LAK on r²SCAN geometries predicts that a Zn atom (bonded to 4 O; 3.89 Å from the defect) at interstitial H (charge +1; as a hydroxyl; nearest metals Ga at 2.5 Å, In at 2.7 Å, Ga at 2.9 Å, In at 3.1 Å and Zn at 3.1 Å) in amorphous InGaZnO4 cooled from the melt at 3 K/ps (remark: such values missed their lab check; a learned potential made the glass) has a quadrupole coupling C_Q of ⁶⁷Zn of 13.7 MHz.

LAK on r²SCAN geometries predicts that a Zn atom (bonded to 4 O; 3.62 Å from the defect) at interstitial H (charge -1; as a hydroxyl; nearest metals Zn at 2.3 Å, Zn at 2.4 Å, Zn at 2.6 Å, Ga at 2.6 Å and Zn at 2.6 Å) in a-GaZnO (Ga:Zn = 1:5) (remark: such values missed their lab check; a learned potential made the glass; metals trap two of the electrons, and in HSE06 such forms are almost never as stable as charge +1; includes a lasting rearrangement of the glass) has a quadrupole coupling C_Q of ⁶⁷Zn of 23.0 MHz.

r²SCAN with semicore states gives a Zn atom (bonded to 4 O at 1.91 to 2.04 Å) in amorphous In-Zn oxide (In:Zn = 1:2) (defect-free, quenched sample 7) (remark: such values missed their lab check; a learned potential made the glass) a quadrupole coupling C_Q of ⁶⁷Zn of -21.5 MHz.

LAK on r²SCAN geometries gives a Zn atom (bonded to 5 O; to 4 O without the defect; 2.58 Å from the defect) at interstitial H (charge +1; as a hydroxyl; nearest metals Zn at 2.4 Å, Zn at 2.5 Å, Zn at 2.5 Å, Zn at 2.6 Å and Zn at 2.6 Å) in a-InZnO (In:Zn = 1:5) (remark: such values missed their lab check; a learned potential made the glass; includes a lasting rearrangement of the glass) a quadrupole coupling C_Q of ⁶⁷Zn of -14.0 MHz.

LAK on r²SCAN geometries gives a Zn atom (bonded to 4 O; 3.47 Å from the defect) at an O vacancy (charge 0; the missing O was bonded to 2 In and 1 Zn; nearest metals Zn at 1.2 Å, In at 1.9 Å, In at 2.1 Å, Zn at 3.2 Å and Zn at 3.4 Å) in amorphous In-Zn oxide (In:Zn = 1:3) (remark: such values missed their lab check; a learned potential made the glass) a quadrupole coupling C_Q of ⁶⁷Zn of 15.8 MHz.

LAK on r²SCAN geometries gives a Zn atom (bonded to 4 O; 2.64 Å from the defect) at interstitial H (charge -1; as a hydroxyl; nearest metals Ga at 2.4 Å, Ga at 2.6 Å, Zn at 2.6 Å, Zn at 2.8 Å and Zn at 3.0 Å) in amorphous Ga-Zn oxide (Ga:Zn = 1:2) (remark: such values missed their lab check; a learned potential made the glass; metals trap two of the electrons, and in HSE06 such forms are almost never as stable as charge +1) a quadrupole coupling C_Q of ⁶⁷Zn of 28.5 MHz.

LAK on r²SCAN geometries predicts that a Zn atom (bonded to 4 O; 3.38 Å from the defect) at interstitial H (charge -1; as H on metal; nearest metals Zn at 1.6 Å, Zn at 1.8 Å, Ga at 2.5 Å, Zn at 3.1 Å and Zn at 3.3 Å) in amorphous In-Ga-Zn oxide (In:Ga:Zn = 1:3:6) (remark: such values missed their lab check; a learned potential made the glass; usually not the lowest form at this charge) has a quadrupole coupling C_Q of ⁶⁷Zn of 19.7 MHz.

DFT (r2SCAN) predicts that a Zn atom (bonded to 4 O; 2.04 Å from the defect) at an O vacancy (charge 0; the missing O was bonded to 2 In and 2 Zn; nearest metals In at 1.8 Å, In at 1.9 Å, Zn at 2.0 Å, Zn at 2.6 Å and Ga at 3.7 Å) in amorphous In-Ga-Zn oxide (In:Ga:Zn = 5:1:6) (remark: such values missed their lab check; a learned potential made the glass) has a quadrupole coupling C_Q of ⁶⁷Zn of -23.6 MHz and a field-gradient asymmetry η of 0.46.

r²SCAN with semicore states predicts that a Zn atom (bonded to 4 O at 1.98 to 2.02 Å) in In-Ga-Zn oxide (amorphous, 1:1:2 metal atomic ratio) (defect-free, quenched sample 8) (remark: such values missed their lab check; a learned potential made the glass) has a quadrupole coupling C_Q of ⁶⁷Zn of -13.3 MHz.

HSE06 on r²SCAN geometries predicts that a Zn atom (bonded to 4 O; to 5 O without the defect; 2.39 Å from the defect) at an O vacancy holding one H (charge +1; as H on metal; the missing O was bonded to 2 Ga and 2 Zn; nearest metals Ga at 1.8 Å, Ga at 2.1 Å, Zn at 2.4 Å, Zn at 2.4 Å and Zn at 3.5 Å) in a-GaZnO (Ga:Zn = 1:1) (remark: such values missed their lab check; a learned potential made the glass; the sign means little, as η is near 1) has a quadrupole coupling C_Q of ⁶⁷Zn of 14.5 MHz.

DFT (r2SCAN) predicts that a Zn atom (bonded to 3 O; to 4 O without the defect; 2.46 Å from the defect) at an O vacancy holding one H (charge +1; as H on metal; the missing O was bonded to 2 Ga and 2 Zn; nearest metals Ga at 1.7 Å, Ga at 2.2 Å, Zn at 2.5 Å, Zn at 2.5 Å and Zn at 2.9 Å) in a-GaZnO (Ga:Zn = 2:1) (remark: such values missed their lab check; a learned potential made the glass) has a quadrupole coupling C_Q of ⁶⁷Zn of 54.6 MHz and a field-gradient asymmetry η of 0.14.

HSE06 on r²SCAN geometries predicts that a Zn atom (with a share of the trapped electrons; neighbours O at 1.96, 1.99 and 2.08 Å; nearest metal In at 2.82 Å; 4.08 Å from the defect) at interstitial H (charge -1; as a hydroxyl; nearest metals Zn at 2.5 Å, In at 2.5 Å, Zn at 2.5 Å, In at 2.9 Å and Zn at 3.1 Å) in amorphous In-Zn oxide (In:Zn = 2:1) (remark: such values missed their lab check; a learned potential made the glass; it may ionize in a larger cell; metals trap two of the electrons, and in HSE06 such forms are almost never as stable as charge +1) has a quadrupole coupling C_Q of ⁶⁷Zn of -20.8 MHz and a field-gradient asymmetry η of 0.32.

HSE06 on r²SCAN geometries predicts that a Zn atom (bonded to 4 O; 2.78 Å from the defect) at an O vacancy holding one H (charge +1; as H on metal; the missing O was bonded to 3 In and 1 Zn; nearest metals In at 2.0 Å, Zn at 2.3 Å, In at 2.4 Å, In at 2.5 Å and Zn at 2.8 Å) in amorphous In-Ga-Zn oxide (In:Ga:Zn = 2:1:3) (remark: such values missed their lab check; a learned potential made the glass) has a quadrupole coupling C_Q of ⁶⁷Zn of 21.5 MHz.

r²SCAN with semicore states gives a Zn atom (bonded to 4 O at 1.94 to 2.10 Å) in amorphous In-Ga-Zn oxide (In:Ga:Zn = 2:3:1) (defect-free, quenched sample 4) (remark: such values missed their lab check; a learned potential made the glass) a quadrupole coupling C_Q of ⁶⁷Zn of 23.0 MHz.

DFT (r2SCAN) predicts that a Zn atom (bonded to 4 O; 3.04 Å from the defect) at interstitial H (charge +1; as a hydroxyl; nearest metals Zn at 2.3 Å, Zn at 2.4 Å, Zn at 2.6 Å, In at 2.8 Å and Zn at 3.0 Å) in In-Ga-Zn oxide (amorphous, 5:1:3 metal atomic ratio) (remark: such values missed their lab check; a learned potential made the glass; the sign means little, as η is near 1) has a quadrupole coupling C_Q of ⁶⁷Zn of -13.5 MHz and a field-gradient asymmetry η of 0.91.

HSE06 on r²SCAN geometries predicts that a Zn atom (bonded to 4 O; to 5 O without the defect; 3.87 Å from the defect) at interstitial H (charge -1; as a hydroxyl; nearest metals Ga at 2.4 Å, Ga at 2.6 Å, Ga at 2.6 Å, Zn at 2.7 Å and Zn at 2.8 Å) in In-Ga-Zn oxide (amorphous, 1:1:4 metal atomic ratio) (remark: such values missed their lab check; a learned potential made the glass; it may ionize in a larger cell; metals trap two of the electrons, and in HSE06 such forms are almost never as stable as charge +1; includes a lasting rearrangement of the glass) has a quadrupole coupling C_Q of ⁶⁷Zn of -14.7 MHz.

DFT (r2SCAN) predicts that a Zn atom (bonded to 5 O; 2.51 Å from the defect) at an O vacancy holding one H (charge +1; as H on metal; the missing O was bonded to 1 In, 2 Ga and 1 Zn; nearest metals Ga at 1.9 Å, In at 2.4 Å, Zn at 2.5 Å, Ga at 2.6 Å and Ga at 3.5 Å) in In-Ga-Zn oxide (amorphous, 3:2:1 metal atomic ratio) (remark: such values missed their lab check; a learned potential made the glass) has a quadrupole coupling C_Q of ⁶⁷Zn of 26.1 MHz and a field-gradient asymmetry η of 0.43.